CrZr30TiO15N33 (P1); r²SCAN; volume: 12.9 Å³/atom
WB6O12 (R-3), Be on B's site; derived from HSE06, and from the study of a defect (r²SCAN+rVV10, against HSE06's band edges); distance of the dopant's acceptor level from the nearer band edge: 1.56 eV
Pt4AlGe3 (Pmn21); OFR2; formation energy: -0.61 eV/atom
NdCo2Al (Pmma); r²SCAN; energy above competing phases: 58 meV/atom; states at Fermi level: 0.62 per eV per atom
La2O2(CN2) (Cmce); r²SCAN; formation energy: -2.33 eV/atom
MoAl3 (Immm), no spin; r²SCAN; formation energy: -0.29 eV/atom
Cu3PSe2S2 (Pmn2_1), H(i); the study of a defect in DD-RSH-CAM (with r²SCAN's lattice and size correction); defect's donor level by DD-RSH-CAM, below the conduction-band bottom: 1.19 eV; defect's acceptor level by DD-RSH-CAM, above the valence-band top: 1.06 eV; defect's deepest level by DD-RSH-CAM, from the nearer band edge: 1.06 eV; formation energy of interstitial H⁺ at the valence-band top, from H2 gas, by DD-RSH-CAM: 1.01 eV
Na2MgAl2SiO4(PO4)2 (I4_1/acd); r²SCAN; volume: 9.6 Å³/atom
BaLa2AlO4N (I4/mcm); r²SCAN; volume: 15.4 Å³/atom
La4Te3 (I-43d); r²SCAN+rVV10; volume: 31.5 Å³/atom
Mo2RuB2 (P4/mbm); DFT-LDA; shear modulus: 142 GPa; Young's modulus: 375 GPa
alpha-sodium ferrite; r²SCAN; density: 4.37 g/cm³; energy above competing phases: 53 meV/atom; cohesive energy: 4.60 eV/atom [experiment: NaFeO2 (phase not stated): density = 4.05 g/cm³]
Ga5O6N (100) surface (C2/m); r²SCAN+rVV10; ionization potential: 7.99 eV
MgGa2O4 (magnesium gallate) (Imma); HSE; formation energy: -2.24 eV/atom
BaZrSe3 (Pnma); HSE; theoretical least direct gap: 0.97 eV; theoretical band gap with spin-orbit coupling: 0.90 eV
MgCuSn2SiAs5 (P1); r²SCAN; density: 4.90 g/cm³; energy above competing phases: 15 meV/atom; cohesive energy: 3.32 eV/atom